DFT results

| Crystal | Case | Theory | Remark | log10 of the fractional coverage of physisorbed or chemisorbed intact molecules in equilibrium with the gas at 250 °C, not counting reactions |
|---|---|---|---|---|
| amorphous SiO2 with 4.1 OH per nm² | (cyclopentadienyl)tris(dimethylamido)hafnium adsorbed on a full inhibitor layer of HCOOH (bound by HCOOH + OH* → CHO2* + H2O; 4.1 per nm²), 1.45 nm² cell, gas at 10 Pa | transition-state theory on HSE06-D3(BJ)//r²SCAN+rVV10 | not checked against measurements; one patch of a glass that a learned potential made; the slab has a lower form; with estimated vibrations | -9.5 |